| compound | functional | areal energy density of the interface [J/m²] |
|---|---|---|
| Zr3Ir on GaN(000-1) | r2SCAN | -1.50 |